DFT results

At the r2SCAN+rVV10 level, Ba$_{3}$CuAg [No. 12] shows an elastic constant (C46) of 0.0 GPa.

At the r2SCAN level, Nb$_{2}$IrGa$_{3}$ [No. 194] shows an elastic constant (C11) of 294 GPa, an elastic constant (C12) of 131 GPa, an elastic constant (C13) of 140 GPa, an elastic constant (C33) of 338 GPa and an elastic constant (C44) of 103 GPa.

At the r2SCAN level, HfRhPtZn [No. 119] shows an elastic constant (C11) of 258 GPa, an elastic constant (C12) of 168 GPa, an elastic constant (C13) of 168 GPa, an elastic constant (C33) of 288 GPa, an elastic constant (C44) of 97.1 GPa and an elastic constant (C66) of 130 GPa.

According to r2SCAN, ScZr$_{2}$Ni$_{4}$Si$_{4}$ [No. 71] has an elastic constant (C44) of 104 GPa, an elastic constant (C55) of 108 GPa and an elastic constant (C66) of 122 GPa.

According to r2SCAN, Sr$_{2}$Ga$_{2}$SiO$_{7}$ [No. 4] has an elastic constant (C11) of 150 GPa, an elastic constant (C12) of 59.3 GPa, an elastic constant (C13) of 58.8 GPa, an elastic constant (C22) of 179 GPa, an elastic constant (C23) of 78.0 GPa and an elastic constant (C33) of 176 GPa.

According to r2SCAN, LaRh4Cu [P-6m2] has an elastic constant (C11) of 257 GPa, an elastic constant (C12) of 135 GPa, an elastic constant (C13) of 114 GPa, an elastic constant (C33) of 322 GPa and an elastic constant (C44) of 67.2 GPa.

According to r2SCAN, PrPdCd [P-62m] has an elastic constant (C11) of 112 GPa, an elastic constant (C12) of 63.1 GPa, an elastic constant (C13) of 68.9 GPa, an elastic constant (C33) of 102 GPa and an elastic constant (C44) of 34.0 GPa.

According to r2SCAN, RuSbO4 [I41md] has an elastic constant (C11) of 471 GPa, an elastic constant (C12) of 23.2 GPa, an elastic constant (C13) of 150 GPa, an elastic constant (C33) of 497 GPa, an elastic constant (C44) of 99.8 GPa and an elastic constant (C66) of 34.4 GPa.

According to r2SCAN, V$_{3}$S$_{4}$ [No. 12] has an elastic constant (C44) of 73.1 GPa, an elastic constant (C55) of 72.2 GPa, an elastic constant (C66) of 62.7 GPa, an elastic constant (C15) of -5.6 GPa, an elastic constant (C25) of 12.9 GPa and an elastic constant (C35) of 22.1 GPa.

According to r2SCAN, Sc$_{3}$Ru$_{2}$Ir [No. 164] has an elastic constant (C11) of 252 GPa, an elastic constant (C12) of 112 GPa, an elastic constant (C13) of 122 GPa, an elastic constant (C33) of 241 GPa, an elastic constant (C44) of 80.9 GPa and an elastic constant (C14) of 15.8 GPa.

According to r2SCAN+rVV10, C$_{5}$H$_{6}$O$_{4}$Zn [No. 13] has an elastic constant (C44) of 4.7 GPa, an elastic constant (C55) of 14.6 GPa, an elastic constant (C66) of 9.6 GPa, an elastic constant (C15) of 11.5 GPa, an elastic constant (C25) of 6.3 GPa and an elastic constant (C35) of 6.0 GPa.

At the r2SCAN level, Fe$_{3}$Co$_{3}$Si$_{2}$ [No. 160] shows an elastic constant (C11) of 432 GPa, an elastic constant (C12) of 159 GPa, an elastic constant (C13) of 134 GPa, an elastic constant (C33) of 455 GPa, an elastic constant (C44) of 112 GPa and an elastic constant (C14) of -35.1 GPa.

According to r2SCAN+rVV10, PdAuTe4 [P2/m] has an elastic constant (C44) of 32.6 GPa, an elastic constant (C55) of 31.3 GPa, an elastic constant (C66) of 36.5 GPa, an elastic constant (C15) of 2.8 GPa, an elastic constant (C25) of 20.2 GPa and an elastic constant (C35) of -4.8 GPa.

According to r2SCAN, NaInF4 [P31] has an elastic constant (C15) of -1.7 GPa.

At the r2SCAN level, AgPdF$_{6}$ [No. 2] shows an elastic constant (C24) of -10.3 GPa, an elastic constant (C25) of 7.6 GPa, an elastic constant (C26) of 1.2 GPa, an elastic constant (C34) of 5.8 GPa, an elastic constant (C35) of 1.3 GPa and an elastic constant (C36) of 1.4 GPa.

At the r2SCAN level, YFe4P12 [Im-3] shows an elastic constant (C11) of 345 GPa, an elastic constant (C12) of 76.9 GPa and an elastic constant (C44) of 122 GPa.